According to r2SCAN meta-GGA, ScZr2AlC [P4/mmm] has an absorption of a small sphere in water (400 to 700 nm) of 9.1 μm²/μm³ and an absorption of a small sphere in water (700 to 1350 nm) of 3.6 μm²/μm³.
At the r2SCAN meta-GGA level, LaGaSi [P63/mmc] shows a wavelength (dip in reflectance) of 480 nm and a reflectance (dip in reflectance) of 38 %.
At the r2SCAN meta-GGA level, Pb2TiO(AsO4)2 [P21/c] shows a calculated least direct gap of 2.94 eV and a calculated band gap with spin-orbit coupling of 2.88 eV.
According to r2SCAN+rVV10, Rb2HgNp3S8 [R3m] has a hole mass (in the ab plane) of 18 m_e and a hole mass (along c) of 20 m_e.
According to r2SCAN+rVV10, Sr2SnSbS5 [Cmc21] has a nearest neighbours (Sn–S) of 2.43 Å, a nearest neighbours (Sb–S) of 2.46 Å and a nearest neighbours (Sr–S) of 3.00 Å.
According to r2SCAN+rVV10, NpGeBr6 [C2/m] has an electron effective mass of 7.30 m_e.
At the r2SCAN meta-GGA level, Zr3NiIr2InGa2 [Amm2] shows a reflectance (450 nm) of 52 %, a reflectance (550 nm) of 50 %, a reflectance (633 nm) of 54 % and a reflectance (650 nm) of 54 %.
At the r2SCAN meta-GGA level, CaLa2SnO6 [R-3] shows a bulk over shear modulus of 1.99, a longitudinal sound speed of 5.51 km/s, a transverse sound speed of 3.02 km/s, a mean sound speed of 3.37 km/s, a Debye temperature of 412 K and a minimum lattice thermal conductivity of 1.1 W/(m K).
At the r2SCAN+rVV10 level, C13H19NO5 [P21] shows a mean Bader charge (C) of 0.44 e, a mean Bader charge (H) of 0.08 e, a mean Bader charge (O) of -1.20 e and a mean Bader charge (N) of -1.26 e.
At the r2SCAN meta-GGA level, Ra2SrPaO6 [C2/m] shows a formation energy of -3.13 eV/atom.
At the r2SCAN meta-GGA level, Hf2Ni2SnGe [Pm] shows an energy above hull of 20 meV/atom, a cohesive energy of 5.58 eV/atom, a density of 10.48 g/cm³ and a formation energy with spin-orbit coupling of -0.721 eV/atom.
According to r2SCAN meta-GGA, SrEuH2Br2 [P4mm] has a volume of 21.3 Å³/atom.
According to r2SCAN+rVV10, Ba5Sr5Bi6 [Amm2] has a magnetisation of 0.036 T.
According to r2SCAN meta-GGA, Ca2Pd4GeP3 [P-4m2] has a permittivity at 633 nm (ε1) of -8.5 and a permittivity at 633 nm (ε2) of 11.
At the r2SCAN meta-GGA level, SrCd3O4 [Cmmm] shows a mean Bader charge (Sr) of 1.54 e, a mean Bader charge (Cd) of 1.22 e and a mean Bader charge (O) of -1.30 e.
At the r2SCAN meta-GGA level, TbCr2Si2 [I4/mmm] shows a largest spin moment within a sphere without 4f moments of 2.89 μB.
At the r2SCAN meta-GGA level, CaPdPt3B [P6/mmm] shows a bulk modulus of 167 GPa.
At the r2SCAN+rVV10 level, BaAl2As2 [P21/c] shows an elastic constant (C46) of 7.2 GPa.
At the r2SCAN+U level, K2Np2O7 [Imma] shows a nearest neighbours (Np–O) of 1.84 Å and a nearest neighbours (K–O) of 2.62 Å.
According to r2SCAN+U, TmCrO4 [I4122] has a quadrupole coupling size (O) of 2.59 MHz and a highest NQR line (O) of 0.685 MHz.
According to r2SCAN+rVV10, Ag3TeI [R3] has an electrons per atom (filled shells, Ag 4d) of 9.9, a band centre from the valence band top (filled shells, Ag 4d) of -3.72 eV, an electrons per atom (filled shells, Te 5s) of 1.8, a band centre from the valence band top (filled shells, Te 5s) of -11.10 eV, an electrons per atom (filled shells, Te 5p) of 4.7 and a band centre from the valence band top (filled shells, Te 5p) of -2.39 eV.
At the r2SCAN meta-GGA level, AgF3 [P6122] shows an electron mass (in the ab plane) of 2.0 m_e and an electron mass (along c) of 1.2 m_e.
According to r2SCAN meta-GGA, Zr4Ni7Ge6 [Im-3m] has a unscreened plasma energy of free electrons of 2.46 eV, a lowest plasmon of 17.66 eV, a sunlight absorbed by an opaque piece of 47 %, a daylight through a 10 nm film of 23 % and a mean interband ε2 from 800 to 2500 nm of 25.
At the r2SCAN+rVV10 level, AgPd2Br6 [C2/c] shows a formation energy of -0.34 eV/atom.
According to r2SCAN+rVV10, C12H10N2O5 [P-1] has an electron density of states mass of 15 m_e, an effective density of conduction states at 300 K of 1.4e+21 per cm³, a distance to the next conduction band of 0.07 eV, a hole density of states mass of 19 m_e, an effective density of valence states at 300 K of 2.1e+21 per cm³ and a distance to the next valence band of 0.18 eV.
At the r2SCAN meta-GGA level, LaNi8P5 [Pmmn] shows a formation energy of -0.70 eV/atom.
According to r2SCAN+rVV10, CrPSe4 [P-1] has an electrons per atom (filled shells, Cr 3d) of 4.7, a band centre from the valence band top (filled shells, Cr 3d) of -2.05 eV, an electrons per atom (filled shells, P 3p) of 3.0, an electrons per atom (filled shells, Se 4p) of 4.4 and a band centre from the valence band top (filled shells, Se 4p) of -2.77 eV.
At the r2SCAN meta-GGA level, Ta2FeAl3 [P63/mmc] shows a unscreened plasma energy of free electrons of 2.69 eV, a lowest plasmon of 19.31 eV, a sunlight absorbed by an opaque piece of 44 %, a daylight through a 10 nm film of 22 %, a width of hyperbolic range of 0.00 eV and a mean interband ε2 from 800 to 2500 nm of 40.
At the r2SCAN meta-GGA level, P2Se2O9 [Cc] shows a mean Bader basin volume (P) of 2.8 Å³, a mean Bader basin volume (Se) of 11.9 Å³ and a mean Bader basin volume (O) of 14.0 Å³.
At the r2SCAN meta-GGA level, NaY2BiO6 [R3] shows an electron mass (in the ab plane) of 0.83 m_e and an electron mass (along c) of 0.72 m_e.
At the r2SCAN meta-GGA level, Ca2Pd2Au15 [R-3m] shows a colour CIELAB (L*) of 81, a colour CIELAB (a*) of 2, a colour CIELAB (b*) of 8 and a colour CIELAB (C*) of 8.
According to r2SCAN meta-GGA, FeAl2 [Fddd] has a calculated least direct gap slope with log volume of -2.74 eV, a log moment slope with log volume of 2.68 and a hydrostatic bulk modulus of 119 GPa.